Computed values

When Al4Cu2Co in #12 is calculated with DFT (r2SCAN), the density of states N(E) averaged over approximately EF ± 0.4 eV is 0.496 states/eV per atom. When a neutral Ti vacancy in TiMnFe2Ir2Al2 in P-4m2 (32-atom cell) is calculated with DFT (r2SCAN) (remark: doubtful), the density of states N(E) averaged over approximately EF ± 0.4 eV is 0.531 states/eV per atom, the spin polarization near EF is -31.43 %, the total spin magnetic moment of the cell is 33.66 μ_B and the highest spin moment of any atom is 3.642 μ_B. When In replacing Sn (In_Sn) in SnGe2 in #141 (substituted fraction x = 1/10) is calculated with hybrid DFT (HSE06), the density of states N(E) averaged over approximately EF ± 0.4 eV is 0.144 states/eV per atom. We ran DFT (PBEsol) on Al2Ni4ZrSc in #187 and found that its density of states N(E) averaged over approximately EF ± 0.4 eV is 0.663 states/eV per atom, its modulus of rigidity (Hill average) is 54.48 GPa, its isotropic Young's modulus in the Voigt–Reuss–Hill (VRH) scheme is 145.2 GPa, its C11 is 227.5 GPa, its C12 is 117.1 GPa and its C13 is 102.8 GPa. We ran DFT (PBEsol) on CoNa2Se2 in #72 (remark: not the ground state) and found that its density of states N(E) averaged over approximately EF ± 0.4 eV is 0.689 states/eV per atom, its spin polarization near EF is -44.98 % and its highest spin moment of any atom is 2.075 μ_B. We ran DFT (r2SCAN) on Ni9LuYMg in #160 and found that its density of states N(E) averaged over approximately EF ± 0.4 eV is 0.826 states/eV per atom, its spin polarization near EF is -40.45 %, its modulus of rigidity (Hill average) is 69.51 GPa, its isotropic Young's modulus in the Voigt–Reuss–Hill (VRH) scheme is 180.9 GPa, its C11 is 246.1 GPa and its C12 is 113.5 GPa. When Ti2HfNb2C5 in R3m is calculated with OFR2, the density of states N(E) averaged over approximately EF ± 0.4 eV is 0.274 states/eV per atom. We ran hybrid DFT (HSE06) on the neutral Li vacancy (V_Li) (next to 4 Li and 4 Pd) in PdLi2Sb in #216 (32-atom supercell) and found that its density of states N(E) averaged over approximately EF ± 0.4 eV is 0.289 states/eV per atom. We ran DFT (r2SCAN) on In replacing Al (In_Al) (8-fold site) in Al2Co2Ir2MnHf in #115 (substituted fraction x = 1/8) and found that its density of states N(E) averaged over approximately EF ± 0.4 eV is 0.270 states/eV per atom, its spin polarization near EF is 31.87 %, its total spin magnetic moment of the cell is 20.35 μ_B and its highest spin moment of any atom is 3.489 μ_B. When a neutral Sc vacancy (site 3 of 3) in Sc5SbTe5 in P-1 (33-atom cell) is calculated with hybrid DFT (HSE06), the density of states N(E) averaged over approximately EF ± 0.4 eV is 0.256 states/eV per atom. When Cd replacing Si (Cd_Si) (10-fold site) in Ta5Si3 in #69 (substituted fraction x = 1/12) is calculated with DFT (r2SCAN), the density of states N(E) averaged over approximately EF ± 0.4 eV is 0.299 states/eV per atom. We ran r2SCAN+D3(BJ)+SOC on the neutral La vacancy (V_La) in Ag4LaMg2Ca in #166 (32-atom supercell) and found that its density of states N(E) averaged over approximately EF ± 0.4 eV is 0.512 states/eV per atom. We ran DFT-LDA on MoN in #194 and found that its density of states N(E) averaged over approximately EF ± 0.4 eV is 0.424 states/eV per atom. When a neutral Pt-on-Ga antisite (5-fold site) in Y2PtCu4Ga3 in P-4m2 (30-atom cell) is calculated with BEEF-vdW, the density of states N(E) averaged over approximately EF ± 0.4 eV is 0.519 states/eV per atom. We ran GFN1-xTB (tight binding) on the neutral Ti vacancy (V_Ti) (site 1 of 3) in Ti5TaO12 in #12 (36-atom supercell) and found that its density of states N(E) averaged over approximately EF ± 0.4 eV is 0.830 states/eV per atom. We ran DFT (r2SCAN) on neutral antisite Y on the Fe sublattice (Y_Fe) (site 1 of 2) in Fe8V4Y in #139 (26-atom supercell) (remark: doubtful) and found that its density of states N(E) averaged over approximately EF ± 0.4 eV is 0.797 states/eV per atom, its spin polarization near EF is -10.50 %, its total spin magnetic moment of the cell is 18.94 μ_B and its highest spin moment of any atom is 2.522 μ_B. We ran DFT (PBEsol) on Sb replacing Ti (Sb_Ti) in InTi2N MAX phase (substituted fraction x = 1/16) and found that its density of states N(E) averaged over approximately EF ± 0.4 eV is 0.556 states/eV per atom. When the neutral In vacancy (V_In) in InTi2S in #160 (28-atom supercell) is calculated with DFT (PBEsol), the density of states N(E) averaged over approximately EF ± 0.4 eV is 0.814 states/eV per atom. We ran DFT (PBEsol) on Cu replacing Fe (Cu_Fe) (site 2 of 3) in Pd2Co5Fe3 in #156 (11.1% Cu doping) and found that its density of states N(E) averaged over approximately EF ± 0.4 eV is 1.156 states/eV per atom, its spin polarization near EF is -48.96 %, its total spin magnetic moment of the cell is 47.02 μ_B and its highest spin moment of any atom is 2.724 μ_B. When the neutral Yb vacancy (V_Yb) in AuNi4Yb in #216 (24-atom supercell) is calculated with mBEEF (remark: 4f moments left out), the density of states N(E) averaged over approximately EF ± 0.4 eV is 0.689 states/eV per atom, the spin polarization near EF is -66.55 % and the highest spin moment of any atom is 0.844 μ_B. When BiLa2O2 in #139 is calculated with DFT (r2SCAN), the density of states N(E) averaged over approximately EF ± 0.4 eV is 0.159 states/eV per atom. We ran N12 on Al substituting for Si (6-fold site) in Yb3Cu4Si4 in C2/m (1 in 12) and found that its density of states N(E) averaged over approximately EF ± 0.4 eV is 0.483 states/eV per atom. When the neutral Cl interstitial (Cl_i) in Cu3AsS4 in #215 (32-atom supercell) is calculated with r2SCAN+SOC, the density of states N(E) averaged over approximately EF ± 0.4 eV is 0.313 states/eV per atom. We ran hybrid DFT (HSE06) on Sn6Ge9Si in Cm and found that its density of states N(E) averaged over approximately EF ± 0.4 eV is 0.054 states/eV per atom.